First-principles data

crystal; symmetry; system; method; remark; result
K2BaThS4; P2/m; Sb substituting for S (next to 2 Ba, 3 K and 1 Th), 1 in 16; r²SCAN+D4; -; "net spin magnetisation per cell 1 Bohr magnetons; maximum local spin moment 0.543 Bohr magnetons"
PdCu19; P4/mmm; -; DFT-PBEsol; -; bulk modulus B 171 GPa
Li2MgZrSe3S; Pm; -; PET-MAD-S 1.6 (machine-learned potential); -; "VRH shear modulus G 30.80 GPa; Young's modulus (Voigt–Reuss–Hill average) 76.22 GPa; max. Γ phonon freq. (computed cell) 337.4 cm-1; ΔE_mix vs. P2/m Li2MgZrSe4 and P2/m Li2MgZrS4 8.884 meV per atom; ν (Hill average) 0.237; polycrystalline longitudinal sound velocity 4.641 km/s"
TaNb2; -; (001) surface slab, t ≈ 10 Å, outermost Nb atoms replaced with Ni; DFT (r2SCAN); -; density of states within about 0.2 eV of the Fermi energy 1.152 states/eV per atom
ordered Si0.5Ge0.5O2; Cmmm; Al_Si center, 1 out of 4; DFT-PBEsol; -; energy of substitution 0.98 eV
Fe3Co4NiB4; Cmm2; Mn substituting for Fe (next to 4 B, 8 Co, 1 Fe and 2 Ni), 1 in 9; DFT (r2SCAN); -; "density of states within about 0.4 eV of the Fermi energy 0.536 states/eV per atom; spin polarization near EF -50.38 %; net spin magnetisation per cell 39.03 Bohr magnetons; maximum local spin moment 2.912 Bohr magnetons"
ordered Hf0.4Zr0.2Ti0.4S2; C2/m; free-standing 2D crystal, number of layers: 1; r²SCAN+D3(BJ); -; cleaving energy 0.36 J m-2
Sr2MgAg(110) slab; P4/mmm; 5.5 Å thick layer; mBEEF; doubtful; density of states within about 0.2 eV of the Fermi energy 1.059 states/eV per atom
CeTiGe; P4/nmm; -; DFT (r2SCAN); -; magnetization M 0.73 Bohr magnetons per atom
diiron silicide(11-20) slab; P-3m1; 3.9 Å thick layer; DFT (r2SCAN); -; magnetization M 1.63 Bohr magnetons per atom
ordered ZrTe0.5Se0.5; Amm2; -; PET-OMat-S (machine-learned potential); -; bulk modulus B 96 GPa
Mg3TiRh4(10-10) slab; R-3m; 6.3 Å thick layer; mBEEF; doubtful: it includes the strain energy of another functional's geometry; γ_surf 2.05 J m-2